Calculated properties

Crystal & Space group & Method & Bulk modulus B [GPa] \\
\hline
Cd3Hg2Se3S2 & Cm & Stillinger-Weber (force field) & 57 \\